Calculated properties

## Ni (nickel) [No. 225]
DFT (PBEsol) results
bulk modulus: 229 GPa
expt.: bulk modulus = 190 GPa (fcc)

## PtAgCuAl [No. 47]
PET-MAD-S 1.6 (machine-learned potential) results
bulk modulus: 144 GPa

## Mg2SnS3 [No. 164]
PET-OMat-S (machine-learned potential) results
bulk modulus: 64 GPa

## Cd3HgZn2Se6 [No. 8]
PET-OMAD-S (machine-learned potential) results
bulk modulus: 54 GPa